monoclinic HfO2 in P21/c, Ca on Hf's site, charge -1, spin 1/2, about C1 symmetry, nucleus: O with 2 Hf at 1.96 to 2.04 Å and 1 Ca at 2.20 Å, 2.93 Å from the atom with the most spin
functional: HSE06
remark: this charge is never the stable one
isotropic ¹⁷O hyperfine coupling a: -3.66 MHz
axial ¹⁷O hyperfine coupling b (A∥ = a + 2b): -2.99 MHz
quadrupole coupling eQVzz/h of ¹⁷O: 1.63 MHz
field-gradient asymmetry η: 0.34
net spin on the atom (in its Voronoi cell): 0.016 electrons
net s spin on the atom (in its PAW sphere): 0.001 electrons